Simulation summary

dissociative electron attachment to gas-phase NH2OH yielding H⁻ and HONH, parent molecule: hydroxylamine / B2GP-PLYP-D3(BJ)//ωB97X-D3(BJ) (remark: not checked against measurements) / thermochemical threshold at 0 K: 2.97 eV
CF3 + I⁺ + 2e⁻ channel in the electron ionization of gas-phase CF3I / r2SCAN-D4//ωB97X-D3(BJ) / thermochemical threshold at 0 K: 12.56 eV
gas-phase ion-pair formation e⁻ + Si(CH2Ph)F3 → Si(CH2Ph)F2⁺ (rearranged) + F⁻ + e⁻ / B2GP-PLYP-D3(BJ)//ωB97X-D3(BJ) (remark: not checked against measurements) / thermochemical threshold at 0 K: 10.41 eV
gas-phase DEA pathway of W(CF3)Cl5 with WCl5⁻ as the ionic fragment and CF3 as the neutral fragment / PBE0-D3(BJ)//ωB97X-D3(BJ) (remark: not checked against measurements) / thermochemical threshold at 0 K: -2.51 eV
gas-phase dissociative ionization e⁻ + Mo(NtBu)2(NH2)2 → Mo(NtBu)2(NH2)⁺ + NH2 + 2 e⁻ / B2GP-PLYP-D3(BJ)//ωB97X-D3(BJ) (remark: not checked against measurements) / thermochemical threshold at 0 K: 10.01 eV
dissociative electron attachment to gas-phase RuO2H2 yielding H⁻ and RuO2H / PBE0-D3(BJ)//ωB97X-D3(BJ) (remark: not checked against measurements) / thermochemical threshold at 0 K: 2.31 eV
the gas-phase dissociative ionization e⁻ + Rh(C5Me5)(CO)2 → Rh(CO)2 + C5Me5⁺ + 2 e⁻ / ωB97M-V//ωB97X-D3(BJ) (remark: not checked against measurements) / thermochemical threshold at 0 K: 10.50 eV
the gas-phase dissociative ionization e⁻ + C2F5I → CF3CFI⁺ + F + 2 e⁻, parent molecule: pentafluoroiodoethane / CCSD(T)//ωB97X-D3(BJ) / thermochemical threshold at 0 K: 13.41 eV
gas-phase electron-impact dissociative ionization e + SiFCl2Br → SiFCl2⁺ + Br + 2e / ωB97M-V//ωB97X-D3(BJ) (remark: not checked against measurements) / thermochemical threshold at 0 K: 12.08 eV
gas-phase dissociative electron attachment e⁻ + SiH2(OSiMe3) → SiH(OSiMe3) + H⁻ / ωB97M-V//ωB97X-D3(BJ) (remark: not checked against measurements) / thermochemical threshold at 0 K: 1.52 eV
the gas-phase dissociative ionization e⁻ + Hmmp → CH3OCH2C(CH3)OH + CH3⁺ + 2 e⁻, parent molecule: 1-methoxy-2-methyl-2-propanol / B2GP-PLYP-D3(BJ)//ωB97X-D3(BJ) (remark: this method's mean absolute error is over its lab check's limit) / thermochemical threshold at 0 K: 13.30 eV
the gas-phase dissociative ionization e⁻ + SiH(OEt) → Si(OEt)⁺ + H + 2 e⁻ / PBE0-D3(BJ)//ωB97X-D3(BJ) (remark: not checked against measurements) / thermochemical threshold at 0 K: 9.24 eV